La2Te (R-3m) | r2SCAN, from the optical spectrum | intraband plasma frequency: 1.39 eV
ordered ScSe0.8S0.2 (I4/m) | r2SCAN, from the optical spectrum | intraband plasma frequency: 3.78 eV